Calculated properties

At the PBE level, an In_{Hf} center in Ba₂HfZrO₆ (P4/mmm) (1 out of 4) (remark: doubtful) shows a total spin moment ms of the cell of 0.471 Bohr magnetons and a maximum atom-resolved spin moment of 0.022 Bohr magnetons.

At the PBEsol level, a V_{Mg}⁰ center in MgInAlO₄ (Imma) (28 atoms/cell) shows a total spin moment ms of the cell of 2 Bohr magnetons and a maximum atom-resolved spin moment of 0.434 Bohr magnetons.

At the PBE level, a P_{Si} center (site 2 of 3) in Ti₂Si₃C₅ (R3m) (dopant: P, 11.1%) (remark: doubtful) shows a total spin moment ms of the cell of 1 Bohr magnetons and a maximum atom-resolved spin moment of 0.171 Bohr magnetons.

According to r2SCAN, a V_{Cr}⁰ center in O3-type NaCrS₂ (28 atoms/cell) has a total spin moment ms of the cell of 15 Bohr magnetons and a maximum atom-resolved spin moment of 2.635 Bohr magnetons.